Simulation summary

aqueous cleavage of the Ti-N bond of Ti(OH)3-NHTi(OH)3 (a cluster model of the oxidised surface of a nitride of Ti) by NH2OH (by its O), 3 additional explicit waters, etchant concentration 1 mol/L, via initial coordination of the entering group to the metal; ωB97M-V/SMD//B3LYP-D4 (remark: this method missed its lab check; no saddle was found, so a constrained structure stands in for it; includes the metal's uptake of water; the metal may hold too few waters; forms with a further bridge, which can be much lower, were left out); Gibbs energy of the third transition state relative to the separated reactants (Ti-N breaks, 25 °C) -3.9 kJ/mol
aqueous Si-N acid hydrolysis of Si(NH2)2F-N(SiH3)2 (SiN cluster model) with H3O⁺, 3 extra explicit H2O, [etchant] = 1 M, associative pathway; LC-ωPBE-D3(BJ)/SMD//B3LYP-D4 (remark: this method missed its lab check; in ωB97M-V/SMD it lies below a neighboring minimum, so is no barrier from that side); Gibbs energy of the third transition state relative to the separated reactants (2 H transfers, 25 °C) -6.9 kJ/mol
aqueous cleavage of the Si-C bond of Si(OH)3-CH2SiH3 (a cluster model of SiC or SiCO) by HF with H3O⁺, 3 further explicit waters, etchant at 1 mol/L, its parts already together, dissociative path; LC-ωPBE-D3(BJ)/SMD//B3LYP-D4 (remark: this method missed its lab check; no saddle was found, so a constrained structure stands in for it; in ωB97M-V/SMD it lies below a neighboring minimum, so is no barrier from that side); Gibbs energy of the third transition state relative to the separated reactants (Si-F forms and 2 H transfers, 25 °C) 123.0 kJ/mol
Si–Ge bond cleavage in Si(GeH3)(OH)2-GeH3 (a cluster model of SiGe) by HF in aqueous solution, 3 extra explicit H2O, [etchant] = 1 M, associative pathway; LC-ωPBE-D3(BJ)/SMD//B3LYP-D4 (remark: this method missed its lab check; in ωB97M-V/SMD it lies below a neighboring minimum, so is no barrier from that side); Gibbs energy of the third transition state relative to the separated reactants (H transfer, 25 °C) 51.4 kJ/mol
attack by H2O2, with retention of its O–O bond, that ruptures the Ge–O bond of a Ge(OH)3-OGeH3 cluster representing GeO2 in aqueous medium, 3 extra explicit H2O, [etchant] = 1 M, associative pathway; ωB97M-V/C-PCM//B3LYP-D4 (remark: this method missed its lab check; in ωB97M-V/SMD it lies below a neighboring minimum, so is no barrier from that side); Gibbs energy of the third transition state relative to the separated reactants (H transfer, 25 °C) 47.1 kJ/mol
aqueous cleavage of the Si-O bond of Si(OH)2-O in the ring Si(OH)2O(SiH2O)3 (a cluster model of SiO2) by H3PO4, 3 extra explicit H2O, [etchant] = 1 M, associative pathway; LC-ωPBE-D3(BJ)/SMD//B3LYP-D4 (remark: this method missed its lab check; in ωB97M-V/SMD it lies below a neighboring minimum, so is no barrier from that side); Gibbs energy of the third transition state relative to the separated reactants (Si-O breaks, 25 °C) 60.5 kJ/mol
the aqueous cleavage of the Si-C bond of SiF3-CH(SiH3)2 (a cluster model of SiC or SiCO) by OH⁻, 3 further explicit waters, etchant at 1 mol/L, associative path; r2SCAN-D4/SMD//B3LYP-D4 (remark: this method missed its lab check; in ωB97M-V/SMD it lies below a neighboring minimum, so is no barrier from that side); Gibbs energy of the third transition state relative to the separated reactants (4 H transfers, 25 °C) 25.2 kJ/mol
Si-O bond breaking by HF(aq) together with H3O⁺(aq) in a cluster model of HSQ (SiH3-OSiH3), associative route in 1 M pre-associated etchant with 3 extra explicit solvent waters; PBE0-D3(BJ)/SMD//B3LYP-D4 (remark: this method missed its lab check; no saddle was found, so a constrained structure stands in for it); Gibbs energy of the third transition state relative to the separated reactants (Si-O breaks, 25 °C) 34.0 kJ/mol
F⁻-mediated hydrolysis of the Si–O linkage in the SiO2 model compound SiF3-OSiH3 under aqueous conditions, 3 extra explicit H2O, [etchant] = 1 M, associative pathway; ωB97M-V/C-PCM//B3LYP-D4 (remark: this method missed its lab check; in ωB97M-V/SMD it lies below a neighboring minimum, so is no barrier from that side); Gibbs energy of the third transition state relative to the separated reactants (2 H transfers, 25 °C) 2.1 kJ/mol; Gibbs energy of the fifth transition state relative to the separated reactants (3 H transfers, 25 °C) 27.0 kJ/mol
breaking of the Ga-O bond in [Ga(OH)3-OSi(OH)3]⁻ (a model cluster for gallium silicate) by H3PO4 in aqueous solution, 3 additional explicit waters, etchant concentration 1 mol/L, via initial coordination of the entering group to the metal; ωB97M-V/C-PCM//B3LYP-D4 (remark: this method missed its lab check; no saddle was found, so a constrained structure stands in for it; includes the metal's uptake of water; the metal may hold too few waters; forms with a further bridge, which can be much lower, were left out); Gibbs energy of the third transition state relative to the separated reactants (Ga-O breaks, 25 °C) -5.6 kJ/mol
the aqueous cleavage of the Si-N bond of Si(NH2)2F-NH2 (a cluster model of silicon nitride) by F⁻, 3 further explicit waters, etchant at 1 mol/L, associative path; PBE0-D3(BJ)/SMD//B3LYP-D4 (remark: this method missed its lab check); Gibbs energy of the third transition state relative to the separated reactants (Si-F forms, 25 °C) 81.0 kJ/mol; Gibbs energy of the fourth intermediate relative to the separated reactants (adduct, 25 °C) 37.5 kJ/mol; Gibbs energy of the fourth transition state relative to the separated reactants (Si-N breaks, 25 °C) 45.0 kJ/mol; Gibbs energy of the product complex relative to the separated reactants (25 °C) -22.6 kJ/mol
the aqueous cleavage of the Si-N bond of Si(NH2)3-NHSi(CH3)3 (a cluster model of SiCN) by water (helped by H3PO4), 3 further explicit waters, etchant at 1 mol/L, associative path; PBE0-D3(BJ)/SMD//B3LYP-D4 (remark: this method missed its lab check; in ωB97M-V/SMD it lies below a neighboring minimum, so is no barrier from that side); Gibbs energy of the third transition state relative to the separated reactants (H transfer, 25 °C) -68.3 kJ/mol